{"compound": "hfac* + H2O2* → Hhfac* + OOH* on Cu(111)", "system": "Hhfac: hexafluoroacetylacetone (enol), hfac: hexafluoroacetylacetonate", "method": "harmonic transition-state theory on RPBE//rev-vdW-DF2", "log10 of the backward rate constant in site⁻¹ s⁻¹ at 300 °C and unit coverages": 11.1}
{"compound": "In-Ga-Zn oxide (amorphous, 1:2:1 metal atomic ratio)", "system": "O atom (bonded to 1 In and 2 Ga; 2.86 Å from the defect) at interstitial H (charge -1; as a hydroxyl; nearest metals In at 2.6 Å, In at 2.6 Å, Ga at 2.7 Å, Ga at 2.8 Å and Ga at 3.0 Å)", "method": "DFT-r2SCAN", "remark": "such values missed their lab check; a learned potential made the glass; metals trap two of the electrons, and in HSE06 such forms are almost never as stable as charge +1; includes a lasting rearrangement of the glass", "¹⁷O C_Q [MHz]": 4.48, "electric field gradient asymmetry parameter": 0.43}
{"compound": "regular Si-Si bond near the Si4O5N2/Si(001) interface with an O atom added", "system": "0.1 Å into the amorphous Si4O5N2 from interface 2", "method": "DFT-HSE06", "remark": "one site in one model; the defect moves or rebonds away from this site", "net spin magnetic moment in charge state 0 [Bohr magnetons]": 0.00, "O–Si bond length, the shortest bond of the O atom, in charge state 0 [angstrom]": 1.623, "intrinsic atomic orbital charge, O atom, q = 0 [e]": -0.93}
{"compound": "H3O⁺-assisted Si–O bond scission by HF in the gallium silicate cluster Si(OH)3-OGa(OH)2(H2O) in water", "system": "3 further explicit waters, etchant at 1 mol/L, its parts already together, associative path", "method": "LC-ωPBE-D3(BJ)/SMD//B3LYP-D4", "remark": "this method missed its lab check; the metal has fewer neighbors than in many solids, so may react far more easily than its film; the metal may hold too few waters; forms with a further bridge, which can be much lower, were left out", "log10 of the per-bond transition state theory rate in s⁻¹ at 25 °C with 1 M preformed etchant complex": 3.7}
{"compound": "a-GaZnO (Ga:Zn = 1:1)", "system": "O atom (neighbours Ga at 1.87 Å (which has 4 O), Zn at 1.90 Å (3 O), Zn at 1.97 Å (4 O), Zn at 2.15 Å (4 O); 2.75 Å from the defect) at an O vacancy (charge +2; the missing O was bonded to 4 Zn; nearest metals Zn at 2.3 Å, Zn at 2.5 Å, Zn at 2.7 Å, Zn at 2.7 Å and Ga at 3.3 Å)", "method": "HSE06 on r2SCAN geometries", "remark": "such values missed their lab check; a learned potential made the glass", "¹⁷O C_Q [MHz]": 1.43, "electric field gradient asymmetry parameter": 0.12}
{"compound": "outward hopping of F atoms at the Ti5Si3(0001) surface with Si/Ti termination", "system": "the most weakly bound atom of an adsorbed layer of 10.4 F atoms/nm² (5 per cell), with the others left on the surface, from its most stable site up to 2.15 Å deep to that on the surface", "method": "rev-vdW-DF2 + harmonic transition-state theory", "remark": "not checked against measurements", "base-10 logarithm of the rate constant in s⁻¹ at 200 °C": -13.0, "base-10 logarithm of the rate constant in s⁻¹ at 300 °C": -8.5, "base-10 logarithm of the rate constant in s⁻¹ at 400 °C": -5.3}
{"compound": "reaction CH3OH* → CH3* + OH* on Ir(211) precovered with 1.6 hfac per nm²", "system": "1.82 nm² cell, hfac: hexafluoroacetylacetonate", "method": "r2SCAN+rVV10//rev-vdW-DF2", "remark": "the same calculation in rev-vdW-DF2 missed its lab check on clean surfaces' barriers; any barrier to entering the layer is left out", "apparent activation barrier, referenced to the gas-phase reactant [eV]": -0.01}
{"compound": "a-InGaO (In:Ga = 2:1)", "system": "O atom (bonded to 3 In and 1 Ga; 3.12 Å from the defect) at an O vacancy holding one H (charge +1; as H on metal; the missing O was bonded to 4 In; nearest metals In at 2.0 Å, In at 2.3 Å, In at 2.4 Å, In at 2.5 Å and In at 3.3 Å)", "method": "LAK on r2SCAN geometries", "remark": "such values missed their lab check; a learned potential made the glass; includes a lasting rearrangement of the glass; the sign means little, as η is near 1", "¹⁷O C_Q [MHz]": -2.10}